DFT results

Compound & System & Method & Remark & Thermodynamic threshold energy at 0 K [eV] \\
\hline
gas-phase dissociative ionization e⁻ + Ru(EtCp)Me → Ru(EtCp)⁺ + CH3 + 2 e⁻ & - & r²SCAN-D4//ωB97X-D3(BJ) & not checked against measurements & 8.46 \\
gas-phase ion-pair formation e⁻ + HfF2(NMe2)2 → HfF2(NMe2)⁺ + NMe2⁻ + e⁻ & - & ωB97M-V//ωB97X-D3(BJ) & not checked against measurements & 10.38 \\
gas-phase dissociative ionization e⁻ + GeHMe2Cl → GeHMe2⁺ + Cl + 2 e⁻ & - & r²SCAN-D4//ωB97X-D3(BJ) & not checked against measurements & 11.17 \\
the gas-phase ion-pair formation e⁻ + CClBr2 → CBr2⁺ + Cl⁻ + e⁻ & - & PBE0-D3(BJ)//ωB97X-D3(BJ) & not checked against measurements & 8.28 \\
dissociative electron ionisation of an isolated ZrCl$_3$(OSiH$_3$) molecule giving neutral ZrCl$_2$(OSiH$_3$), Cl⁺ and 2 outgoing electrons & - & ωB97M-V//ωB97X-D3(BJ) & not checked against measurements & 17.95 \\
gas-phase electron-impact dissociative ionization e + HONO → NO⁺ + OH + 2e & parent molecule: nitrous acid & B2GP-PLYP-D3(BJ)//ωB97X-D3(BJ) & this method's mean absolute error is over its lab check's limit & 11.25 \\
gas-phase dissociative ionization e⁻ + MoMeF3 → MoF3⁺ + CH3 + 2 e⁻ & - & r²SCAN-D4//ωB97X-D3(BJ) & not checked against measurements & 11.58 \\
the gas-phase dissociative electron attachment e⁻ + Rh(NH2)2 → Rh(NH2) + NH2⁻ & - & CCSD(T)//ωB97X-D3(BJ) & not checked against measurements & 2.28 \\